Calculated properties

a shorted capacitor of polar (Pca21) ZrO2 (001) between Ti-ended TiN(111) electrodes, 8 cation planes thick, rock-salt TiN strained to fit the film, abrupt single-domain model, polarization counted from cubic fluorite, with 1/2 N added for each outermost cation at its top interface, polarized away from the top interface, planes counted from the interface that the polarization points away from by r2SCAN+rVV10 (remark: not checked against measurements) => mean cation Bader charge in cation plane 1 2.51 e, mean cation Bader charge in cation plane 2 2.68 e, mean cation Bader charge in cation plane 3 2.68 e, mean cation Bader charge in cation plane 4 2.68 e, mean cation Bader charge in cation plane 5 2.68 e, mean cation Bader charge in cation plane 6 2.67 e
a shorted capacitor of wurtzite Zn0.67Mg0.33O (0001) between N-ended VN(111) electrodes, 8 cation planes thick, ordered alloy with zigzag chains of the rarer cation, rock-salt VN strained to fit the film, abrupt single-domain model, planes counted from the interface that the polarization points away from by r2SCAN+rVV10 (remark: not checked against measurements; an electrode reconstructed) => mean cation Bader charge in cation plane 1 1.41 e, mean cation Bader charge in cation plane 2 1.41 e, mean cation Bader charge in cation plane 3 1.41 e, mean cation Bader charge in cation plane 4 1.41 e, mean cation Bader charge in cation plane 5 1.41 e, mean cation Bader charge in cation plane 6 1.41 e